Calculated properties

| compound | space group | theory | result |
|---|---|---|---|
| Ca3MgGe5O14 | P321 | DFT-r2SCAN | static relative permittivity 16 |
| cubic AgLi2Sb | F-43m | DFT-r2SCAN | theoretical band gap 0.7 eV |
| orthorhombic AuKS | Cmcm | r2SCAN+rVV10 | net spin moment 0.0 μB/atom |
| rhombohedral AlBr3Cl4Te | R3 | r2SCAN+D4 | bromine-79 nuclear quadrupole resonance (NQR) frequency 241.3 MHz |